Computed values

According to G0W0@r2SCAN, o-hafnium oxide (Pca2<sub>1</sub>) has a complexity factor of the holes by G0W0 of 1.4, a hole mass by G0W0, in the lightest direction of 1.13 mₑ, a hole mass by G0W0, in the heaviest direction of 6.79 mₑ, an assured complexity factor of the holes by G0W0 of 1.4 and an assured density-of-states mass of the holes by G0W0 of 2.66 mₑ.

At the G0W0@r2SCAN level, Li2SnSiS4 (I-42m) shows a complexity factor of the holes by G0W0 of 5.5, a hole mass by G0W0, in the lightest direction of 0.56 mₑ, a hole mass by G0W0, in the heaviest direction of 0.83 mₑ, an assured complexity factor of the holes by G0W0 of 5.5 and an assured density-of-states mass of the holes by G0W0 of 1.95 mₑ.

At the G0W0@r2SCAN level, MgBaO<sub>2</sub> (P3<sub>1</sub>21) shows a complexity factor of the holes by G0W0 of 1.9, a hole mass by G0W0, in the lightest direction of 4.77 mₑ, a hole mass by G0W0, in the heaviest direction of 10.49 mₑ, an assured complexity factor of the holes by G0W0 of 1.9 and an assured density-of-states mass of the holes by G0W0 of 8.77 mₑ.

At the G0W0@r2SCAN level, RbVO3 (Pbcm) shows a complexity factor of the holes by G0W0 of 2.2, a hole mass by G0W0, in the lightest direction of 2.98 mₑ, a hole mass by G0W0, in the heaviest direction of 30.72 mₑ, an assured complexity factor of the holes by G0W0 of 2.2 and an assured density-of-states mass of the holes by G0W0 of 9.64 mₑ.

At the G0W0@r2SCAN level, CTGS (CTGS) shows a complexity factor of the holes by G0W0 of 3.3, a hole mass by G0W0, in the heaviest direction of 19.52 mₑ, an assured complexity factor of the holes by G0W0 of 3.3 and an assured density-of-states mass of the holes by G0W0 of 4.41 mₑ.

At the G0W0@r2SCAN level, CNGS (CNGS) shows a complexity factor of the holes by G0W0 of 2.7, a hole mass by G0W0, in the heaviest direction of 11.24 mₑ, an assured complexity factor of the holes by G0W0 of 2.7 and an assured density-of-states mass of the holes by G0W0 of 3.51 mₑ.

According to G0W0@r2SCAN, Sn<sub>3</sub>TiBa<sub>4</sub>O<sub>12</sub> (P4/mmm) has a complexity factor of the holes by G0W0 of 1.4, an assured complexity factor of the holes by G0W0 of 1.4 and an assured density-of-states mass of the holes by G0W0 of 1.68 mₑ.

At the G0W0@r2SCAN level, ZnMg<sub>3</sub>O<sub>4</sub> (Pm-3m) shows a complexity factor of the holes by G0W0 of 19.3, a hole mass by G0W0, in the lightest direction of 0.77 mₑ, a hole mass by G0W0, in the heaviest direction of 0.77 mₑ, an assured complexity factor of the holes by G0W0 of 7.8 and an assured density-of-states mass of the holes by G0W0 of 2.91 mₑ.

According to G0W0@r2SCAN, rhombohedral perovskite lanthanum aluminate has a complexity factor of the holes by G0W0 of 7.1, a hole mass by G0W0, in the lightest direction of 1.54 mₑ, a hole mass by G0W0, in the heaviest direction of 1.74 mₑ, an assured complexity factor of the holes by G0W0 of 3.5 and an assured density-of-states mass of the holes by G0W0 of 5.04 mₑ.